First-principles data

HSE12s run on PdBaGe3 (I4mm), (100) face, thickness t = 4.5 Å finished: D(E) averaged from about 0.2 eV below to about 0.2 eV above E_F = 0.491 states/eV per atom
r2SCAN+D3(BJ) run on SnWNbS6 (Cm), free-standing 2D crystal, 2 ML finished: D(E) averaged from about 0.2 eV below to about 0.2 eV above E_F = 0.351 states/eV per atom
GAM run on GaIr3Y2 (P63/mmc), (10-10) face, thickness t = 14.2 Å finished: D(E) averaged from about 0.2 eV below to about 0.2 eV above E_F = 0.634 states/eV per atom
r²SCAN run on AlCuFeTi (F-43m), (110) face, thickness t = 4.1 Å finished: D(E) averaged from about 0.2 eV below to about 0.2 eV above E_F = 0.927 states/eV per atom
AM05 run on Au2Ca4Sr, slab cut parallel to the (001) plane, approximately 8 Å thick, indexed in the ordered unit cell, with Ba on the outermost Ca sites finished: D(E) averaged from about 0.2 eV below to about 0.2 eV above E_F = 0.662 states/eV per atom
vdW-DF3-opt1 run on Ti4NO (I41md), (110) face, thickness t = 12.3 Å finished: D(E) averaged from about 0.2 eV below to about 0.2 eV above E_F = 1.084 states/eV per atom
WC run on SnAu2Mg4 (R-3m), (10-11) face, thickness t = 11.9 Å finished: D(E) averaged from about 0.2 eV below to about 0.2 eV above E_F = 0.346 states/eV per atom
r2SCAN+SOC run on La2O (P4/mmm), (110) surface, 12.8 Å film finished: D(E) averaged from about 0.2 eV below to about 0.2 eV above E_F = 0.877 states/eV per atom